Calculated properties

## rutile GeO$_{2}$, +1% biaxial strain parallel to (100)
PBE results
energy relative to the unstrained structure: 2.033 meV/atom
direction-averaged in-plane stress σ$_{ip}$ (positive for tension): 3.626 GPa

## HfZr$_{3}$C$_{2}$N$_{2}$ in Cm, -0.75% biaxial strain parallel to (100)
PET-MAD-S 1.6 (machine-learned potential) results
energy relative to the unstrained structure: 2.041 meV/atom
direction-averaged in-plane stress σ$_{ip}$ (positive for tension): -3.500 GPa

## RuCo$_{3}$Si$_{8}$ in Cmmm, -0.75% biaxial strain parallel to (001)
PBEsol results
remark: doubtful
energy relative to the unstrained structure: 1.223 meV/atom

## wurtzite AlN, +3.6% biaxial strain parallel to (0001)
rev-vdW-DF2 results
energy relative to the unstrained structure: 35.11 meV/atom
direction-averaged in-plane stress σ$_{ip}$ (positive for tension): 13.86 GPa

## PtNiGeSi in Pmc2$_{1}$, -1% biaxial strain parallel to (001)
PET-OMat-S (machine-learned potential) results
energy relative to the unstrained structure: 1.502 meV/atom
direction-averaged in-plane stress σ$_{ip}$ (positive for tension): -1.702 GPa

## monoclinic CuF$_{2}$ in P2$_{1}$/c, uniaxial [001] strain of -1.5%
MACE-MPA-0 (machine-learned potential) results
remark: not the ground state
energy relative to the unstrained structure: 0.650 meV/atom
uniaxial stress (tension positive): -1.140 GPa

## Al7PAs6 in R3m, -1.2% uniaxial strain along [0001]
PET-OMat-S (machine-learned potential) results
energy relative to the unstrained structure: 1.325 meV/atom
uniaxial stress (tension positive): -1.524 GPa

## MgZnO$_{2}$ in P3m1, +2% (10$\bar{1}$0) biaxial strain, out-of-plane dimension fixed
rigid-ion Morse (force field) results
energy relative to the unstrained structure: 7.906 meV/atom
direction-averaged in-plane stress σ$_{ip}$ (positive for tension): 5.115 GPa